DFT results

- Ti4NbCo5 (space group P4/mmm), (101) surface, 11.4 Å film: r²SCAN (remark: doubtful) surface energy σ 2.77 J m-2
- InPtSr, film with its surfaces parallel to the (001) planes, thickness: approx. 14 Å, indexing: ordered cell, substitution: Au for outermost Pt: HSE06 calculated energy band gap 0.00 eV
- orthorhombic Co2Rh2MoTa3 (space group Fmm2, no. 42): LDA (remark: doubtful: it includes the strain energy of another functional's geometry) enthalpy of formation -0.27 eV atom⁻¹
- tetragonal MgCs2H4 (space group I4/mmm, no. 139), neutral H vacancy (VH) (6-fold site), 63-atom host supercell: r²SCAN average outward relaxation of the first-neighbor shell around the defect 0.161 Å, largest atomic shift in the host crystal 0.161 Å
- trigonal V2Nb4CN5 (space group P3m1, no. 156), neutral O interstitial defect (O_i), 48-atom host supercell: r²SCAN density of states N(E) averaged over approximately EF ± 0.4 eV 0.315 states/eV per atom
- orthorhombic Zn2CdMgSe4 (space group Pmm2, no. 25), In on the Mg site (InMg), on 1 of 4 sublattice sites: PBEsol calculated width of the largest electronic gap close to EF 0.893 eV, calculated electronic gap between occupied and empty levels 0.000 eV
- hexagonal AuPt(10-10) (space group P63/mmc, no. 194), 14.5 Å thick layer: HSE06 density of states N(E) averaged over approximately EF ± 0.4 eV 0.495 states/eV per atom
- tetragonal Ni9GeSb2 (space group P4/mmm, no. 123), Pt on the Ni site (PtNi) (site 4 of 4), Pt doping level: 11.1%: PBEsol+DMFT maximum dynamically screened moment of a d shell in the paramagnetic state 0.112 Bohr magnetons, maximum equal-time d-shell moment 1.015 Bohr magnetons
- orthorhombic Sn3PdBa2 (space group Fmmm, no. 69), neutral Pd vacancy (VPd), 24-atom simulation cell, with respect to the elemental phases: PBEsol formation enthalpy 1.25 eV
- cubic RhMoTaTi (space group F-43m, no. 216): PBEsol a-axis length 6.258 Å
- monoclinic ordered Zn0.5Cd0.5O (space group Cm, no. 8): r²SCAN average nearest-neighbor distance around Zn (CN = 4) 1.975 Å, average nearest-neighbor distance around Cd (CN = 4) 2.199 Å
- Sc4RhPd3 (space group P4/mmm), (110) surface, 9.1 Å film: r²SCAN mean nearest-neighbour distance 2.730 Å, film thickness measured between the outermost atomic centers 6.997 Å, closest atom–atom distance 2.598 Å
- SiSe2 (space group P-4m2), sheet, 3 layers: SCAN+rVV10 calculated Eg^dir 1.523 eV
- marcasite-type nickel diselenide(100), 4.8 Å thick layer: LDA density of states N(E) averaged over approximately EF ± 0.2 eV 0.977 states/eV per atom
- orthorhombic Al4CuPdCa2(010) (space group Amm2, no. 38), 8.3 Å thick layer: vdW-DF2 (remark: doubtful: it includes the strain energy of another functional's geometry) surface energy σ 0.91 J m-2
- rhombohedral tantalum disulfide (TaS2) (space group R-3m, no. 166), Pt on the Ta site (PtTa), Pt doping level: 12.5%: optB88-vdW density of states N(E) averaged over approximately EF ± 0.4 eV 0.483 states/eV per atom
- monoclinic SrBa2B2O6(100) (space group C2/m, no. 12), 8.5 Å thick layer: r2SCAN+D3(BJ) (remark: doubtful: it includes the strain energy of another functional's geometry) surface energy σ 0.98 J m-2
- cubic RhTiAs(110) (space group F-43m, no. 216), 8.2 Å thick layer: r²SCAN valence band maximum below the vacuum level 4.18 eV
- trigonal Sn4AuPd6Cu(10-10) (space group P-3m1, no. 164), 7.8 Å thick layer: HSE06 calculated energy band gap 0.00 eV
- tetragonal CoRh2Mo(100) (space group I4/mmm, no. 139), 5.6 Å thick layer: r²SCAN WF 4.68 eV
- BaLaSi2 (space group Cmcm), (100) surface, 4.6 Å film: PBEsol surface energy σ 0.97 J m-2
- rhombohedral InCs3F4 (space group R3m, no. 160): LDA cell volume per atom 23.7 Å^3/atom
- tetragonal W4TiSi10 (space group I4/mmm, no. 139): rVV10+SOC enthalpy of formation -0.21 eV atom⁻¹
- monoclinic NiPd2VGe2(100) (space group P21/m, no. 11), 18.6 Å thick layer: r²SCAN density of states N(E) averaged over approximately EF ± 0.2 eV 0.618 states/eV per atom